clean (111) surface of copper in comparison with amorphous HfO₂ bearing 6.7 OH per square nanometer, initial uptake of dichlorobis(cyclopentadienyl)hafnium after the inhibitor acetylacetone (enol) (100 Pa; a layer with a one-molecule gap in each cell wherever it stays), precursor at 10 Pa
functional: transition-state theory on optB88-vdW//r2SCAN+rVV10 (no better than guessing on published processes)
remark: r2SCAN+rVV10 missed its lab check on sticking probabilities; first steps on ideal surfaces, not a film's selectivity; one patch of a glass that a learned potential made; the limits are for a further step that takes 1 s or no time; this approach missed its lab check on selectivity; uptake on Cu(111) is rough; uptake on HfO2 may be too low
lower limit of log10 of the uptake-rate ratio Cu(111)/HfO₂ at 150 °C: -0.9
lower limit of log10 of the uptake-rate ratio Cu(111)/HfO₂ at 250 °C: -3.1
lower limit of log10 of the uptake-rate ratio Cu(111)/HfO₂ at 350 °C: -2.9
upper limit of the log10 uptake-rate ratio Cu(111)/HfO₂ at 150 °C: 13.4
upper limit of the log10 uptake-rate ratio Cu(111)/HfO₂ at 250 °C: 13.1
upper limit of the log10 uptake-rate ratio Cu(111)/HfO₂ at 350 °C: 13.0